DFT results

When monoclinic Al2MoO5 [P21/c, monoclinic] is calculated with DFT-r2SCAN, the energy of formation is -2.8 eV/atom.

When tetragonal Co3Pt [P4/mmm, tetragonal] is calculated with DFT-r2SCAN, the largest atomic moment is 2.11 μB, the magnetisation is 1.48 T, the size of the spin polarisation at Fermi level is 64 % and the lead of parallel spins over the best other order is 20 meV per magnetic atom. When Co3Pt (phase not stated) is measured, the saturation magnetisation is 1.382 T.